Simulation summary

Crystal	Space group	measured	Method	Result
Ti3ON	R3c	-	r2SCAN	shear modulus μ 125 GPa; E-modulus 318 GPa; Poisson coefficient 0.27; calculated density 5.19 g/cm^3; modulus of hydrostatic compression 229 GPa; universal anisotropy index A^U 0.12
tetragonal Zn4BaGe3	P4/mmm, No. 123	-	r2SCAN	λ_dip (reflectance) 600 nm; reflectance at the dip 52 %
orthorhombic Pt2PdCaO6	Cmmm, No. 65	-	r2SCAN	effective mass of electrons along the crystallographic c axis 1.7 m_e; electron mass parallel to the a-axis 2.4 m_e; effective electron mass in the b direction 4.4 m_e
orthorhombic Ga2NiLa5	Pbam, No. 55	-	r2SCAN	total magnetic moment per atom 0.00 μB per atom
rhombohedral ZnRh4Ti3	R-3m, No. 166	-	r2SCAN	optical dielectric constant (real part, 633 nm) 12; ε2 at 633 nm 19
monoclinic PtGd4Si3	Pm, No. 6	-	r2SCAN	computed Eg 0.00 eV
tetragonal Y4CaSe5	I4/m, No. 87	-	r2SCAN	single-crystal elastic constant C11 167 GPa; single-crystal elastic constant C12 42.5 GPa; single-crystal elastic constant C13 21.8 GPa; single-crystal elastic constant C33 193 GPa; single-crystal elastic constant C44 23.4 GPa; single-crystal elastic constant C66 44.6 GPa
orthorhombic Mn3Ti2Si4	Cmce, No. 64	-	r2SCAN	total magnetic moment per atom 0.42 μB per atom
orthorhombic IrY4Te	Pnma, No. 62	-	r2SCAN	Y 4d PDOS at EF (states/eV/Y atom) 0.79; Ir 5d PDOS at EF (states/eV/Ir atom) 0.21; Te 5s PDOS at EF (states/eV/Te atom) 0.007; Te 5p PDOS at EF (states/eV/Te atom) 0.040
C3H3F3LiNO3S	P21/c	-	r2SCAN+rVV10	bulk/shear modulus ratio 1.80; longitudinal sound velocity vL 3.46 km s⁻¹; vt 1.96 km s⁻¹; average sound velocity 2.18 km s⁻¹; θD 285 K; minimum lattice thermal conductivity 0.80 W/mK
SrPdAs	P-6m2	-	r2SCAN	N(EF) 0.52 per eV per atom
Rb3Ge2TaO8	P-3m1	-	r2SCAN	Ta 5d orbital occupancy per atom 2.4; VBM-referenced center of mass of the occupied Ta 5d partial DOS -4.27 eV; O 2p orbital occupancy per atom 5.1; VBM-referenced center of mass of the occupied O 2p partial DOS -2.30 eV
Rb2TlInBr4	P2/m	-	r2SCAN+rVV10 shifted to the HSE06 gap	static index of refraction (electronic only) 1.89; high-frequency dielectric constant 3.59; n at 589 nm 1.96; optical birefringence (λ → ∞) 0.008; birefringence at a wavelength of 589 nm 0.007; reciprocal dispersive power 18
orthorhombic AlMg2NaF8	Cmmm, No. 65	-	r2SCAN + spin-orbit coupling	r2SCAN gap with SOC 7.88 eV
orthorhombic CrAlS3	Cmc2_1, No. 36	-	r2SCAN+rVV10	spontaneous magnetization 0.36 T
tetragonal Sn4RhNi3Ca2	P-4m2, No. 115	-	r2SCAN	plasma frequency 4.35 eV; rms Fermi velocity ⟨v_F²⟩^(1/2) 5.54 ×10⁵ m/s; figure of merit ρ0λ 15.1 ×10⁻¹⁶ Ω m²; minimum plasma frequency 3.32 eV; maximum Drude plasma frequency 4.78 eV; electrical resistivity times electron mean free path (ρ·λ) for transport along the best axis 11.9 ×10⁻¹⁶ Ω m²
monoclinic In2ZnSeS3	P2/m, No. 10	-	HSE06	computed Eg 2.14 eV
rhombohedral Al6Ga12Cu	R-3, No. 148	-	r2SCAN	plasma frequency 5.33 eV; rms Fermi velocity ⟨v_F²⟩^(1/2) 7.40 ×10⁵ m/s; figure of merit ρ0λ 13.8 ×10⁻¹⁶ Ω m²; minimum plasma frequency 5.32 eV; maximum Drude plasma frequency 5.34 eV; electrical resistivity times electron mean free path (ρ·λ) for transport along the best axis 13.7 ×10⁻¹⁶ Ω m²
rhombohedral Sn2KCsO3	R-3m, No. 166	-	r2SCAN+rVV10	magnitude of e²qQ/h at the O site 5.86 MHz; maximum oxygen nuclear quadrupole resonance (NQR) frequency 1.72 MHz
monoclinic iridium(III) bromide (IrBr3)	C2/m, No. 12	density = 6.82 g/cm³ (monoclinic, 298 K)	r2SCAN+rVV10	shear modulus μ 14.4 GPa; E-modulus 36.6 GPa; Poisson coefficient 0.28; calculated density 6.85 g/cm^3; modulus of hydrostatic compression 23.2 GPa; universal anisotropy index A^U 2.4
cubic ordered V3Ge0.5Si0.5	Pm-3, No. 200	-	r2SCAN	site-averaged V spin moment (incl. induced contributions) 0.23 μ_B
rhombohedral HfCdBi2O6	R3, No. 146	-	r2SCAN shifted to the HSE06 gap + spin-orbit coupling	ordinary refractive index at 589 nm 2.44; refractive index n in the crystallographic c direction at λ = 589 nm 2.34
monoclinic SiCH2Cl3	P2_1/c, No. 14	-	r2SCAN+rVV10	Si 3p orbital occupancy per atom 1.9; C 2p orbital occupancy per atom 3.5; VBM-referenced center of mass of the occupied C 2p partial DOS -3.37 eV; H 1s orbital occupancy per atom 0.7; VBM-referenced center of mass of the occupied H 1s partial DOS -4.12 eV; Cl 3p orbital occupancy per atom 5.4
monoclinic GaFe2O4	C2/c, No. 15	-	r2SCAN+U	m*_DOS (electrons) 10 m_e; effective density of states in the conduction band at 300 K 8.3e+20 per cm³; energy distance to the next-lowest conduction band with the same spin orientation 0.12 eV; mh* 7.7 m_e; DOS effective mass m*_DOS (holes) 9.2 m_e; 300 K effective density of valence-band states NV 7e+20 per cm³
monoclinic RuMg2Na3O6	C2/m, No. 12	-	r2SCAN shifted to the HSE06 gap	static index of refraction (electronic only) 2.03; high-frequency dielectric constant 4.12; n at 589 nm 2.14; optical birefringence (λ → ∞) 0.138; birefringence at a wavelength of 589 nm 0.186; reciprocal dispersive power 10
tetragonal Ga2ZnMn	P4/mmm, No. 123	-	r2SCAN	imaginary dielectric function ε2 (interband only) at 0.5 eV 56; imaginary dielectric function ε2 (interband only) at 0.75 eV 47; imaginary dielectric function ε2 (interband only) at 1 eV 39; imaginary dielectric function ε2 (interband only) at 1.25 eV 36; imaginary dielectric function ε2 (interband only) at 1.5 eV 39; imaginary dielectric function ε2 (interband only) at 2 eV 32
tetragonal Co4VTi5	P4/mmm, No. 123	-	r2SCAN	Ti 3d orbital occupancy per atom 3.0; band center ε_3d − EF of occupied Ti states -2.06 eV; V 3d orbital occupancy per atom 4.0; band center ε_3d − EF of occupied V states -1.20 eV; Co 3d orbital occupancy per atom 7.8; band center ε_3d − EF of occupied Co states -2.56 eV
tetragonal NaCsTe	P4/nmm, No. 129	-	r2SCAN+rVV10 shifted to the HSE06 gap	static index of refraction (electronic only) 2.06; high-frequency dielectric constant 4.23; n at 589 nm 2.19; optical birefringence (λ → ∞) 0.012; birefringence at a wavelength of 589 nm 0.011; reciprocal dispersive power 9.9
Tl4ScPu3S8	R-3m	-	r2SCAN+rVV10	distance between the nearest scandium and sulfur atoms 2.64 Å; distance between the nearest plutonium and sulfur atoms 2.77 Å; distance between the nearest thallium and sulfur atoms 3.19 Å
Cr2SiO4	Fddd	bulk modulus = 95 GPa	r2SCAN+U	shear modulus μ 67.2 GPa; E-modulus 169 GPa; Poisson coefficient 0.26; calculated density 4.23 g/cm^3; modulus of hydrostatic compression 90.0 GPa; universal anisotropy index A^U 2.1
InAlCl6	C2	-	r2SCAN+rVV10	mn* at 11° to the bc-plane normal 0.89 m_e; effective electron mass in the b direction 1.1 m_e; electron effective mass along a direction 11° from [001] 1.7 m_e
monoclinic Au6MgLi5	P2/m, No. 10	-	r2SCAN	distance between the nearest lithium and gold atoms 2.66 Å; distance between the nearest magnesium and gold atoms 2.75 Å